{"formula": "tetragonal Ag2CuSbSe4", "sg": "I-4", "xc": "HSE", "formation energy [eV per atom]": -0.24}
{"formula": "tetragonal Zr2PdAu3", "sg": "P4mm", "xc": "DFT-LDA", "density of states within about 0.2 eV of the Fermi level [states/eV per atom]": 0.444}
{"formula": "Ga3AlN3P", "sg": "R3m", "xc": "optB88-vdW", "remark": "doubtful: the gap is so narrow that the bands may be inverted", "hole mass (harmonic mean over directions) [m_e]": 0.350}
{"formula": "HfNI", "sg": "P4/nmm", "case": "on the lattice of ThNI", "xc": "rVV10", "computed smallest direct gap [eV]": 1.116}